According to DFT (LDA), rhombohedral N7 Ti5 Zr2 [R-3m] has a density of states within about 0.4 eV of the Fermi level of 0.399 states/eV per atom.

According to hybrid DFT (HSE06), rhombohedral Ta1 W1 [R3] has a density of states within about 0.4 eV of the Fermi level of 0.658 states/eV per atom.

According to hybrid DFT (HSE06), a neutral Ga interstitial in Ti3GaC [Pm-3m] (40-atom cell) has a density of states within about 0.4 eV of the Fermi level of 0.483 states/eV per atom.

According to DFT (r2SCAN), neutral C in an interstitial position in tetragonal Au1 Ca2 Pd3 Si4 [P-4m2] (30-atom cell) has a density of states within about 0.4 eV of the Fermi level of 0.394 states/eV per atom.

At the DFT (PBEsol) level, the neutral Sn vacancy (4-fold site) in tetragonal Al1 Ba2 Sn3 Zn4 [P-4m2] (30-atom cell) shows a density of states within about 0.4 eV of the Fermi level of 0.334 states/eV per atom.

According to DFT (r2SCAN), a neutral Mg-on-Hf antisite (site 1 of 2) in MgHf4S8 [C2/m] (26-atom cell) has a density of states within about 0.4 eV of the Fermi level of 0.278 states/eV per atom.

At the r2SCAN+D3(BJ) level, Al on the Zn site in tetragonal P1 Pd8 Zn2 [P4/mmm] (1 in 8) shows a density of states within about 0.4 eV of the Fermi level of 0.597 states/eV per atom.

According to DFT (r2SCAN), triclinic Hf5 In2 [P-1] has a density of states within about 0.4 eV of the Fermi level of 0.869 states/eV per atom.

According to mBEEF, Cd substituting for Zn in TiPd2Zn [I4/mmm] (20% Cd) (remark: doubtful: the average over energy may be far from the value at the Fermi level itself, and can even change the other way) has a density of states within about 0.4 eV of the Fermi level of 0.675 states/eV per atom.

At the DFT (r2SCAN) level, orthorhombic Co1 Ge2 Mo2 Ni1 [Pmc2_1] shows a density of states within about 0.4 eV of the Fermi level of 0.747 states/eV per atom and an energy of mixing from MoCoGe and MoNiGe in the Pnma structure of 10.28 meV/atom.

At the WC level, Hg on the Al site (next to 6 Al, 1 Co, 1 Cu and 3 Rh) in trigonal Al6 Co1 Cu2 Rh1 [P3m1] (1 in 18) shows a density of states within about 0.4 eV of the Fermi level of 0.384 states/eV per atom.

According to LAK, delta-TiN has a density of states within about 0.4 eV of the Fermi level of 0.429 states/eV per atom.

At the DFT (PBEsol) level, Sn substituting for Hf (site 4 of 5) in Hf5TiNbN7 [R3m] (6.67% Sn) shows a density of states within about 0.4 eV of the Fermi level of 0.328 states/eV per atom.

At the DFT (r2SCAN) level, BaPd2GeAs [I4/mmm] shows a density of states within about 0.4 eV of the Fermi level of 0.413 states/eV per atom.

At the HISS level, VPd2 [C2/m] shows a density of states within about 0.4 eV of the Fermi level of 0.602 states/eV per atom.

According to hybrid DFT (HSE06), the neutral Sn vacancy in rhombohedral S4 Se4 Sn3 W1 [R3m] (48-atom cell) has a density of states within about 0.4 eV of the Fermi level of 0.224 states/eV per atom.